{"compound": "WMnRu2", "space_group": "Fm-3m", "system": "point defect Hf(W), 1 in every 8 substituted", "method": "vdW-DF2", "remark": "doubtful: it includes the strain energy of another functional's geometry", "substitutional energy [eV]": -1.61}
{"compound": "ordered Ga0.875Al0.125P0.75As0.25", "space_group": "Cmm2", "system": "point defect Te(As), 1 in every 4 substituted", "method": "SevenNet-l3i5+D3(BJ) (machine-learned potential)", "substitutional energy [eV]": 0.27}
{"compound": "ilmenite-type CuVO3", "space_group": "R-3", "system": "point defect Y(V), 1 in every 8 substituted", "method": "DFT-HSE06", "remark": "doubtful: it includes the strain energy of another functional's geometry", "substitutional energy [eV]": -1.65}
{"compound": "VCr2Mn3", "space_group": "P4/mmm", "system": "Mo substituting for Cr, 1 in 8", "method": "MACE-MPA-0 (machine-learned potential)", "substitutional energy [eV]": 0.30}
{"compound": "LiBaSb", "space_group": "P6_3/mmc", "system": "point defect Na(Li), 1 in every 8 substituted", "method": "DFT-PBEsol", "substitutional energy [eV]": 0.54}
{"compound": "MgAgAs-type TiPtGe", "system": "point defect Be(Pt), 1 in every 8 substituted", "method": "PET-OMat-S+D3(BJ) (machine-learned potential)", "substitutional energy [eV]": 2.58}
{"compound": "IrWO5", "space_group": "Amm2", "system": "Cl substituting for O (next to 2 Ir and 1 W), 1 in 20", "method": "DFT-PBEsol", "substitutional energy [eV]": 2.26}
{"compound": "ordered SrPd2P0.5Sb1.5", "space_group": "P-4m2", "system": "point defect Sn(Sb) (4-fold site), 1 in every 12 substituted", "method": "PET-OMat-S (machine-learned potential)", "substitutional energy [eV]": 0.15}